Computed values

## a free-standing (110) film of 2 cation layers cut from tetragonal (P42/nmc) Hf0.5Zr0.5O2, indexed on a 3.6 × 3.6 × 5.2 Å cell, Hf and Zr in alternate planes, in-plane lattice relaxed, with areas as cut, bare
r²SCAN+rVV10 results
remark: not checked against measurements; the film left that phase as it relaxed, and what it became depends on the search; the k-mesh can miss a band edge
average ionization potential of the two surfaces: 8.66 eV
electron affinity averaged over both surfaces: 3.35 eV
calculated band gap (counting any surface states): 5.3 eV

## free-standing (011) slab of monoclinic (P21/c) HfO2 with 8 cation layers, adsorbate: O as peroxide, atoms added per face per cell: 3, cell area: 37 Å²
one-shot HSE06 on r²SCAN+rVV10 orbitals and geometries results
remark: this method missed its lab check; the k-mesh can miss a band edge
depth of the bulk valence band maximum below the average of the two surface vacuum levels: 9.21 eV

## t-ZrO2 (101) slab in vacuum (P42/nmc, 6 cation layers), 1 substitutional Si on Zr sites per 91 Å² cell, first cation layer, no adsorbates, 1×2 in-plane supercell, hkl relative to a 3.6 Å × 3.6 Å × 5.2 Å cell
r²SCAN+rVV10 results
remark: not checked against measurements; the k-mesh can miss a band edge
ionisation potential of the dopant-side surface: 7.20 eV
ionisation energy of the far face: 6.76 eV
EA (surface nearest the dopants): 3.29 eV
electron affinity of the far surface: 2.85 eV
calculated band gap (counting any surface states): 3.9 eV

## t-Hf0.5Zr0.5O2 (101) slab in vacuum (P42/nmc, 6 cation layers), indexed on a 3.6 × 3.6 × 5.2 Å cell, Hf and Zr in alternate planes, bare, doped with 1 La for Hf and 1 F for O per 45 Å² cell, dopants in the outermost cation layer
one-shot HSE06 on r²SCAN+rVV10 orbitals and geometries results
remark: not checked against measurements; the doped film is only metastable; the k-mesh can miss a band edge
ionisation potential of the dopant-side surface: 7.42 eV
ionisation energy of the far face: 7.89 eV
EA (surface nearest the dopants): 1.81 eV
electron affinity of the far surface: 2.28 eV
calculated band gap (counting any surface states): 5.6 eV